transition-state theory on rev-vdW-DF2//r²SCAN+rVV10 gives the reaction O-H* + MoCp2H2 → O-MoH(C5H5)2* + H2 (MoCp2H2 = bis(cyclopentadienyl)dihydridomolybdenum) at a full inhibitor layer of bis(dimethylamino)dimethylsilane (bound by SiMe2(NMe2)2 + H* → SiC4H12N* + C2H7N; 2.1 per nm²), less one molecule per cell, on amorphous SiO2 film surface with an areal OH density of 4.1/nm² (1.45 nm² cell, gas at 10 Pa) (remark: not checked against measurements; one patch of a glass that a learned potential made; the reference layer relaxed to a lower form; the slab has a lower form; with estimated vibrations) an activation energy from the local Arrhenius slope for gaseous product desorption at 250 °C of 0.00 eV and a log10 of the desorption rate constant of the gaseous product in s⁻¹ at 250 °C of 12.3.